| crystal | space group | system | functional | result |
|---|---|---|---|---|
| Na2SbAsSe4 | P1 | - | DD-r2SCANH with spin-orbit coupling | calculated E_gap 1.7 eV |
| rhombohedral Fe3Cr3W8N16 | No. 166 | gap: HSE06, wavelength: 248, period: 100, width: 30, height: 150 | r2SCAN, with independent particles | refractive index n of the film at 248 nm 2.88; film k at 248 nm 2.01 |
| tetragonal Pb2Re2O9 | No. 82 | (110) surface plane | r2SCAN meta-GGA | specific surface energy 0.1 J/m2 |
| monoclinic Sc8Hf3TaN12 | No. 12 | double counting: following, bands: r2scan, kelvin: 600, wavelength: 633 | r2SCAN+DMFT at 600 K with no U on the anions, paramagnetic, from the conductivity under 0.5 eV | effective plasma frequency ωp from the DMFT optical spectral weight below 0.5 eV 5.88 eV |
| orthorhombic Li4Ba3As4 | No. 71 | - | r2SCAN meta-GGA | lattice thermal conductivity κa at 300 K from r2SCAN BTE calculations 1.91 W/mK; phonon thermal conductivity along b at 300 K from r²SCAN Boltzmann transport calculations 1.52 W/mK; κL along c at 300 K (r2SCAN-BTE) 1.04 W/mK; phonon MFP at 50% of cumulative κL at 300 K from the Boltzmann transport equation with r2SCAN 17.0 nm; Tr(κL)/3 of the isotopically pure material at 300 K (BTE, r2SCAN functional) 1.50 W/mK; four-phonon scattering fraction for heat-carrying modes at 300 K from the Boltzmann transport equation with r2SCAN 11.1 % |
| tetragonal Zn2Al2SnAs4Se | No. 119 | (116) surface plane | r2SCAN meta-GGA | specific surface energy 0.7 J/m2 |
| orthorhombic BaAl2Si2 | No. 62 | - | r2SCAN+rVV10 | shear modulus 42 GPa; Young's modulus (Y) 103 GPa |
| trigonal Sr2LaAl2NbO9 | No. 164 | - | HSE06 hybrid DFT | calculated smallest valence-to-conduction band separation at the same k-point 4.69 eV; ρ 5.86 g/cm^3; E_compound − E_competing phases 23 meV/atom |